DFT results

At the PET-MAD-S 1.6 (machine-learned potential) level, hexagonal lanthanum oxide (space group P-3m1, trigonal) (+0.5% axial strain in the [11-20] direction) shows an energy relative to the unstrained cell of 0.040 meV/atom and a uniaxial stress, positive in tension of 0.228 GPa. At the PBE level, wurtzite indium nitride (space group P6_3mc, hexagonal) (-1.5% isotropic strain within the (0001) plane) shows an energy relative to the unstrained cell of 5.961 meV/atom and a mean in-plane stress, positive in tension of -3.792 GPa. According to GFN1-xTB (tight binding), anatase titanium dioxide (+4.5% biaxial strain parallel to (110), zero out-of-plane strain) has an energy relative to the unstrained cell of 34.02 meV/atom and a mean in-plane stress, positive in tension of 10.85 GPa. At the LAK level, GeSi3 (space group P-4m2) (+4.5% shear strain between [110] and [001]) shows an energy relative to the unstrained cell of 11.15 meV/atom and a shear stress of 3.744 GPa. According to GFN1-xTB (tight binding), ZB gallium arsenide (-1.5% isotropic strain within the (111) plane) has an energy relative to the unstrained cell of 3.994 meV/atom and a mean in-plane stress, positive in tension of -1.837 GPa. At the PBEsol level, 2H-aluminum nitride (-1.2% isotropic strain within the (0001) plane) shows an energy relative to the unstrained cell of 4.736 meV/atom and a mean in-plane stress, positive in tension of -5.657 GPa. At the PBEsol+D3(BJ) level, Janus SnSSe (space group P3m1) (+3% biaxial strain in the (0001) plane, other dimensions held) shows an energy relative to the unstrained cell of 18.66 meV/atom and a mean in-plane stress, positive in tension of 4.224 GPa. According to PBE+D3(BJ), wurtzite CdS (space group P63mc) (+1.5% biaxial strain in the (0001) plane) has an energy relative to the unstrained cell of 3.089 meV/atom and a mean in-plane stress, positive in tension of 1.353 GPa. At the PET-OMat-S (machine-learned potential) level, GaAlN2 (space group P4/mmm, tetragonal) (-3% axial strain in the [001] direction) shows an energy relative to the unstrained cell of 6.921 meV/atom and a uniaxial stress, positive in tension of -8.592 GPa. According to PBE, B3 beryllium selenide (-2.4% axial strain in the [110] direction) has an energy relative to the unstrained cell of 4.473 meV/atom and a uniaxial stress, positive in tension of -3.498 GPa. According to rigid-ion Morse (force field), rutile tin dioxide (+0.75% isotropic strain within the (001) plane) has an energy relative to the unstrained cell of 1.718 meV/atom and a mean in-plane stress, positive in tension of 3.008 GPa. At the GFN1-xTB (tight binding) level, cooperite (platinum(II) sulfide) (-1.5% axial strain in the [001] direction) (remark: doubtful: it relaxed to a cell whose proportions differ from the given one's by over 8%) shows an energy relative to the unstrained cell of 1.037 meV/atom and a uniaxial stress, positive in tension of -1.236 GPa. According to PBEsol, zinc-blende ZnSe (space group F-43m) (-2.4% uniaxial strain along [001], other dimensions held) has an energy relative to the unstrained cell of 4.500 meV/atom and a uniaxial stress, positive in tension of -2.277 GPa. At the MACE-MPA-0 (machine-learned potential) level, AlB2-type yttrium diboride (-1.2% isotropic strain within the (0001) plane) shows an energy relative to the unstrained cell of 4.283 meV/atom and a mean in-plane stress, positive in tension of -4.845 GPa. At the PET-OMat-S (machine-learned potential) level, GaBAs2 (space group R3m, rhombohedral) (-1.5% axial strain in the [0001] direction) shows an energy relative to the unstrained cell of 2.381 meV/atom and a uniaxial stress, positive in tension of -2.647 GPa. According to PBEsol, Nowotny–Juza lithium zinc phosphide (-1% axial strain in the [001] direction) has an energy relative to the unstrained cell of 0.635 meV/atom and a uniaxial stress, positive in tension of -1.194 GPa. At the r2SCAN level, diyttrium carbide (Y2C) (space group R-3m, rhombohedral) (+1.5% isotropic strain within the (0001) plane) shows an energy relative to the unstrained cell of 6.182 meV/atom and a mean in-plane stress, positive in tension of 2.724 GPa. At the PBEsol level, calcium carbide (CaC2) (space group I4/mmm, tetragonal) (+2.4% biaxial strain parallel to (100), zero out-of-plane strain) shows an energy relative to the unstrained cell of 9.224 meV/atom and a mean in-plane stress, positive in tension of 4.059 GPa. At the GFN1-xTB (tight binding) level, SnGeSi4 (space group I-4m2, tetragonal) (+3% isotropic strain within the (001) plane) shows an energy relative to the unstrained cell of 12.59 meV/atom and a mean in-plane stress, positive in tension of 2.744 GPa. At the CHGNet 0.3.0 (machine-learned potential) level, Ag (space group Fm-3m) (+1.5% biaxial strain in the (001) plane) shows an energy relative to the unstrained cell of 1.375 meV/atom and a mean in-plane stress, positive in tension of 0.743 GPa. According to PBE+SOC, zinc-blende gallium antimonide (space group F-43m, cubic) (+1% isotropic strain within the (001) plane) has an energy relative to the unstrained cell of 1.246 meV/atom and a mean in-plane stress, positive in tension of 0.726 GPa. According to PET-OMat-S (machine-learned potential), MgCNi3 (space group Pm-3m) (-3.6% biaxial strain in the (001) plane, other dimensions held) has an energy relative to the unstrained cell of 43.13 meV/atom and a mean in-plane stress, positive in tension of -19.20 GPa. According to GFN1-xTB (tight binding), graphite (C) (space group P63/mmc) (+1% biaxial strain in the (0001) plane, other dimensions held) has an energy relative to the unstrained cell of 7.788 meV/atom and a mean in-plane stress, positive in tension of 14.24 GPa. At the MACE-MPA-0+D3(BJ) (machine-learned potential) level, potassium auride oxide (K3AuO) (space group Pm-3m, cubic) (-1.5% isotropic strain within the (001) plane) shows an energy relative to the unstrained cell of 2.258 meV/atom and a mean in-plane stress, positive in tension of -0.901 GPa. At the GFN1-xTB (tight binding) level, zinc-blende InP (space group F-43m) (-0.5% biaxial strain in the (001) plane) shows an energy relative to the unstrained cell of 0.318 meV/atom and a mean in-plane stress, positive in tension of -0.395 GPa. At the PBE level, O3-NaRhO2 (space group R-3m, rhombohedral) (+2% isotropic strain within the (11-20) plane) shows an energy relative to the unstrained cell of 6.301 meV/atom and a mean in-plane stress, positive in tension of 4.273 GPa. According to EAM (force field), purple plague (AuAl2) (-1% isotropic strain within the (001) plane) has an energy relative to the unstrained cell of -1.364 meV/atom and a mean in-plane stress, positive in tension of 1.038 GPa. At the PBEsol level, α-titanium (space group P6_3/mmc, hexagonal) (+3% biaxial strain parallel to (0001), zero out-of-plane strain) (remark: doubtful) shows an energy relative to the unstrained cell of 24.28 meV/atom. At the PET-OMat-S+D3(BJ) (machine-learned potential) level, wurtzite zinc oxide (+0.75% isotropic strain within the (0001) plane) shows an energy relative to the unstrained cell of 0.869 meV/atom and a mean in-plane stress, positive in tension of 1.519 GPa. According to PBE, SiGe (space group Pmma) (-1% biaxial strain in the (001) plane) has an energy relative to the unstrained cell of 2.053 meV/atom and a mean in-plane stress, positive in tension of -1.484 GPa. At the r2SCAN level, delafossite PtCoO2 (+4.5% isotropic strain within the (0001) plane) shows an energy relative to the unstrained cell of 55.77 meV/atom and a mean in-plane stress, positive in tension of 17.64 GPa. According to PBEsol, zinc-blende cadmium telluride (space group F-43m, cubic) (+0.75% isotropic strain within the (111) plane) has an energy relative to the unstrained cell of 0.747 meV/atom and a mean in-plane stress, positive in tension of 0.551 GPa.